SrY2O4 (Pnma), Na on Sr's site by the study of a defect (r2SCAN, against HSE06's band edges, with one trapped carrier's self-interaction removed) -> defect's formation energy in mid-gap, under the growth that favours it -0.31 eV
B2CS (I-42d, no. 122), Be dopant on a B site by the study of a defect (r2SCAN+rVV10, against HSE06's band edges) -> defect's formation energy in mid-gap, under the growth that favours it 1.95 eV
tetragonal cadmium diphosphide, Ga dopant on a P site by the study of a defect (r2SCAN, against HSE06's band edges) -> defect's formation energy in mid-gap, under the growth that favours it 1.86 eV
Bi2Mg4O9 (P-3c1, no. 165), Cu dopant on a Mg site by the study of a defect (r2SCAN, against HSE06's band edges) -> defect's formation energy in mid-gap, under the growth that favours it 0.10 eV